{"compound": "YLaAs", "space_group": "I4/mmm", "method": "r2SCAN+rVV10", "R(450 nm) [%]": 38, "R(550 nm) [%]": 45, "R(633 nm) [%]": 51, "R(650 nm) [%]": 51}
{"compound": "bismuth telluride iodide (BiTeI)", "space_group": "P3m1", "method": "r2SCAN shifted to the HSE06 gap + spin-orbit coupling", "no(589 nm)": 4.18, "refractive index nc at 589 nm": 4.23}
{"compound": "Rb2MgHF3", "space_group": "Immm", "method": "r2SCAN + spin-orbit coupling", "r2SCAN band gap with spin-orbit coupling [eV]": 5.25}
{"compound": "Zn2Mg3", "space_group": "P4_2/mnm", "method": "r2SCAN", "ωp [eV]": 5.90, "root-mean-square Fermi velocity [×10⁵ m/s]": 8.88, "λ × ρ0 [×10⁻¹⁶ Ω m²]": 13.4, "minimum plasma frequency [eV]": 5.89, "maximum plasma frequency [eV]": 5.92, "resistivity–mean free path product along the best axis [×10⁻¹⁶ Ω m²]": 13.2}
{"compound": "TbPtSb", "space_group": "F-43m", "method": "GW (G₀W₀@r2SCAN)", "remark": "4f levels left out", "computed direct band gap [eV]": 0.62, "quasiparticle weight at the valence band maximum": 0.77, "Z_CBM": 0.77}
{"compound": "RuNiSe4", "space_group": "P2_1/c", "method": "r2SCAN", "average partial charge on nickel by Bader partitioning [e]": 0.62, "average partial charge on ruthenium by Bader partitioning [e]": 0.42, "average partial charge on selenium by Bader partitioning [e]": -0.26}
{"compound": "Zn2Ni3As", "space_group": "R-3m", "method": "r2SCAN", "Ni 3d PDOS per atom integrated over occupied states": 9.0, "mean energy of the filled nickel 3d states measured from the Fermi level [eV]": -2.18, "Zn 3d PDOS per atom integrated over occupied states": 10, "mean energy of the filled zinc 3d states measured from the Fermi level [eV]": -7.65, "As 4s PDOS per atom integrated over occupied states": 1.6, "mean energy of the filled arsenic 4s states measured from the Fermi level [eV]": -13.02}
{"compound": "Mn3Zr3Ge2Si", "space_group": "P-62m", "method": "r2SCAN", "Vzz at the Si nucleus [×10²¹ V/m²]": -0.66, "silicon electric field gradient (EFG) asymmetry parameter": 0.00}